cubic RhSbY (110) (F4̄3m, No. 216), 9.1 Å slab by DFT-r2SCAN → work function Φ 3.50 eV
cubic Cd₃In₄La₄Mg₄Zn (P4̄3m, No. 215) by DFT-PBEsol → volume 24.8 Å3/atom